First-principles data

[r2SCAN shifted to the HSE06 gap] SrLuGe4N7 (space group P63mc): direct absorption onset at α = 1 μm⁻¹ = 3.41 eV, calculated absorption threshold measured from the band-gap energy = 0.45 eV, direct absorption onset at α = 10 μm⁻¹ = 4.94 eV, direct contribution to the absorption coefficient at 589 nm = 0.00 per μm, maximum theoretical PV efficiency for a 0.5-micrometer-thick absorber (direct absorption only) = 1.5 %
[r2SCAN+rVV10 shifted to the HSE06 gap] trigonal TiP2O6F2 (space group #147): direct absorption onset at α = 1 μm⁻¹ = 5.05 eV, calculated absorption threshold measured from the band-gap energy = 0.07 eV, direct absorption onset at α = 10 μm⁻¹ = 5.11 eV, direct contribution to the absorption coefficient at 589 nm = 0.00 per μm, maximum theoretical PV efficiency for a 0.5-micrometer-thick absorber (direct absorption only) = 0.0 %
[r2SCAN+rVV10 shifted to the HSE06 gap] monoclinic titanium tetrabromide (space group #14): direct absorption onset at α = 1 μm⁻¹ = 3.81 eV, calculated absorption threshold measured from the band-gap energy = 0.05 eV, direct absorption onset at α = 10 μm⁻¹ = 3.87 eV, direct contribution to the absorption coefficient at 589 nm = 0.00 per μm, maximum theoretical PV efficiency for a 0.5-micrometer-thick absorber (direct absorption only) = 0.2 %
[r2SCAN+rVV10 shifted to the HSE06 gap] hexagonal GdHCl2 (space group #194): direct absorption onset at α = 1 μm⁻¹ = 5.40 eV, calculated absorption threshold measured from the band-gap energy = 0.06 eV, direct absorption onset at α = 10 μm⁻¹ = 5.57 eV, direct contribution to the absorption coefficient at 589 nm = 0.00 per μm, maximum theoretical PV efficiency for a 0.5-micrometer-thick absorber (direct absorption only) = 0.0 %
[r2SCAN shifted to the HSE06 gap] trigonal Na2CoAgH6 (space group #164): direct absorption onset at α = 1 μm⁻¹ = 3.21 eV, calculated absorption threshold measured from the band-gap energy = 0.44 eV, direct absorption onset at α = 10 μm⁻¹ = 4.09 eV, direct contribution to the absorption coefficient at 589 nm = 0.00 per μm, maximum theoretical PV efficiency for a 0.5-micrometer-thick absorber (direct absorption only) = 2.6 %
[r2SCAN+rVV10 shifted to the HSE06 gap] orthorhombic ordered ZnBr1.5Cl0.5 (space group #25): direct absorption onset at α = 1 μm⁻¹ = 4.45 eV, calculated absorption threshold measured from the band-gap energy = 0.13 eV, direct absorption onset at α = 10 μm⁻¹ = 5.51 eV, direct contribution to the absorption coefficient at 589 nm = 0.00 per μm, maximum theoretical PV efficiency for a 0.5-micrometer-thick absorber (direct absorption only) = 0.0 %
[r2SCAN shifted to the HSE06 gap] Ag3(AsF6)Br2 (space group C2/m): direct absorption onset at α = 1 μm⁻¹ = 4.13 eV, calculated absorption threshold measured from the band-gap energy = 1.17 eV, direct absorption onset at α = 10 μm⁻¹ = 4.89 eV, direct contribution to the absorption coefficient at 589 nm = 0.00 per μm, maximum theoretical PV efficiency for a 0.5-micrometer-thick absorber (direct absorption only) = 0.7 %
[r2SCAN+U shifted to the HSE06 gap] rhombohedral MgMn2(BO3)2 (space group #146): direct absorption onset at α = 1 μm⁻¹ = 5.37 eV, calculated absorption threshold measured from the band-gap energy = 0.91 eV, direct absorption onset at α = 10 μm⁻¹ = 5.48 eV, direct contribution to the absorption coefficient at 589 nm = 0.00 per μm, maximum theoretical PV efficiency for a 0.5-micrometer-thick absorber (direct absorption only) = 0.0 %
[r2SCAN+rVV10 shifted to the HSE06 gap] orthorhombic C6H5AgN2S (space group #19): direct absorption onset at α = 1 μm⁻¹ = 4.00 eV, calculated absorption threshold measured from the band-gap energy = 0.53 eV, direct absorption onset at α = 10 μm⁻¹ = 5.17 eV, direct contribution to the absorption coefficient at 589 nm = 0.00 per μm, maximum theoretical PV efficiency for a 0.5-micrometer-thick absorber (direct absorption only) = 0.2 %
[r2SCAN+rVV10 shifted to the HSE06 gap] monoclinic Ca2Bi10O17 (space group #8): direct absorption onset at α = 1 μm⁻¹ = 3.14 eV, calculated absorption threshold measured from the band-gap energy = 0.23 eV, direct absorption onset at α = 10 μm⁻¹ = 3.44 eV, direct contribution to the absorption coefficient at 589 nm = 0.00 per μm, maximum theoretical PV efficiency for a 0.5-micrometer-thick absorber (direct absorption only) = 3.5 %
[r2SCAN shifted to the HSE06 gap] rhombohedral gallium selenate (space group #148): direct absorption onset at α = 1 μm⁻¹ = 5.55 eV, calculated absorption threshold measured from the band-gap energy = 0.63 eV, direct absorption onset at α = 10 μm⁻¹ = 6.04 eV, direct contribution to the absorption coefficient at 589 nm = 0.00 per μm, maximum theoretical PV efficiency for a 0.5-micrometer-thick absorber (direct absorption only) = 0.0 %
[r2SCAN+rVV10 shifted to the HSE06 gap] tetragonal Cu2RuO5 (space group #99): direct absorption onset at α = 1 μm⁻¹ = 3.17 eV, calculated absorption threshold measured from the band-gap energy = 0.00 eV, direct absorption onset at α = 10 μm⁻¹ = 3.29 eV, direct contribution to the absorption coefficient at 589 nm = 0.00 per μm, maximum theoretical PV efficiency for a 0.5-micrometer-thick absorber (direct absorption only) = 3.0 %
[r2SCAN+U shifted to the HSE06 gap] monoclinic Ba2Co2ClF7 (space group #11): direct absorption onset at α = 1 μm⁻¹ = 5.93 eV, calculated absorption threshold measured from the band-gap energy = 1.01 eV, direct absorption onset at α = 10 μm⁻¹ = 6.97 eV, direct contribution to the absorption coefficient at 589 nm = 0.00 per μm, maximum theoretical PV efficiency for a 0.5-micrometer-thick absorber (direct absorption only) = 0.0 %
[r2SCAN+rVV10 shifted to the HSE06 gap] triclinic Tl(H2S)(SH) (space group #2): direct absorption onset at α = 1 μm⁻¹ = 3.06 eV, calculated absorption threshold measured from the band-gap energy = 0.10 eV, direct absorption onset at α = 10 μm⁻¹ = 3.77 eV, direct contribution to the absorption coefficient at 589 nm = 0.00 per μm, maximum theoretical PV efficiency for a 0.5-micrometer-thick absorber (direct absorption only) = 3.8 %
[r2SCAN+rVV10 shifted to the HSE06 gap] ReOF4 (space group C2/c): direct absorption onset at α = 1 μm⁻¹ = 3.26 eV, calculated absorption threshold measured from the band-gap energy = 0.19 eV, direct absorption onset at α = 10 μm⁻¹ = 6.66 eV, direct contribution to the absorption coefficient at 589 nm = 0.00 per μm, maximum theoretical PV efficiency for a 0.5-micrometer-thick absorber (direct absorption only) = 2.1 %
[r2SCAN+U shifted to the HSE06 gap] Mn2SiF8 (space group C2/m): direct absorption onset at α = 1 μm⁻¹ = 7.18 eV, calculated absorption threshold measured from the band-gap energy = 1.08 eV, direct absorption onset at α = 10 μm⁻¹ = 8.17 eV, direct contribution to the absorption coefficient at 589 nm = 0.00 per μm, maximum theoretical PV efficiency for a 0.5-micrometer-thick absorber (direct absorption only) = 0.0 %